{"compound": "triclinic ordered CuAlTe0.75Se0.25S", "space_group": "P1", "method": "r²SCAN", "remark": "doubtful", "hole mass (harmonic mean over directions) [m_e]": 0.590}
{"compound": "monoclinic ordered Ga0.4Al0.6P0.2Sb0.8", "space_group": "C2", "method": "GGA-PBEsol", "remark": "doubtful: it relaxed to a cell whose proportions differ from the given one's by over 8%", "hole mass (harmonic mean over directions) [m_e]": 0.126}
{"compound": "rhombohedral MnTl2GeCl6", "space_group": "R-3", "method": "GGA-PBEsol", "remark": "not the ground state", "hole mass (harmonic mean over directions) [m_e]": 0.457, "largest spin moment on one atom [μB]": 4.346}
{"compound": "tetragonal PbSr4S5", "space_group": "I4/mmm", "method": "r²SCAN", "hole mass (harmonic mean over directions) [m_e]": 0.262}
{"compound": "Cs2K3NaI6", "space_group": "Cm", "method": "SOGGA", "hole mass (harmonic mean over directions) [m_e]": 1.247}
{"compound": "trigonal MgSr2S3", "space_group": "P-3m1", "method": "r2SCAN+D3(BJ)", "hole mass (harmonic mean over directions) [m_e]": 0.550}
{"compound": "tetragonal IrRb4O4", "space_group": "I4/m", "method": "HISS", "remark": "not the ground state; doubtful", "hole mass (harmonic mean over directions) [m_e]": 5.747}
{"compound": "monoclinic Cu3CaSi2Ge2O12", "space_group": "C2/m", "method": "optB86b-vdW+U+SOC", "hole mass (harmonic mean over directions) [m_e]": 3.638, "largest spin moment on one atom [μB]": 0.724, "largest orbital moment on one atom, in size [μB]": 0.148}
{"compound": "orthorhombic ordered Ga0.6Al0.4P0.8Sb0.2", "space_group": "Imm2", "method": "r²SCAN", "remark": "doubtful", "hole mass (harmonic mean over directions) [m_e]": 0.384}
{"compound": "cubic SnFeNbLi", "space_group": "F-43m", "method": "r2SCAN+rVV10", "hole mass (harmonic mean over directions) [m_e]": 0.852}
{"compound": "tetragonal silicon(IV) sulfide (SiS2)", "space_group": "P42/nmc", "method": "r2SCAN+D3(BJ)", "remark": "doubtful", "hole mass (harmonic mean over directions) [m_e]": 0.975, "Poisson's ratio (Hill average)": 0.245}
{"compound": "CuCdHgAlSe4", "space_group": "I-4", "method": "r²SCAN", "hole mass (harmonic mean over directions) [m_e]": 0.212, "shear modulus (Hill average) [GPa]": 21.23, "Young's modulus (Hill average) [GPa]": 56.98, "elastic constant C11 [GPa]": 78.17, "elastic constant C12 [GPa]": 51.45, "elastic constant C13 [GPa]": 51.46}